With r2SCANh, we obtain for Rb2HfGe3O9 (space group P63/m) a magnetic moment of 0.00 μB per atom.
Calculations on intermetallic Li4PbBi3 (space group I4/mmm) with DFT-PBEsol yield an atomic volume of 22.9 Å³ per atom.